Q: What does r2SCAN meta-GGA give for wurtzite AlN with Li on 8.33% of the cation sites and Ta on 8.33% of the cation sites (stress-free, one quasi-random Al40Li4Ta4N48 cell) (remark: the same calculation in r2SCAN+rVV10 missed its lab check)?
A: The optical permittivity perpendicular to c is 4.69 and the optical permittivity along c is 5.11.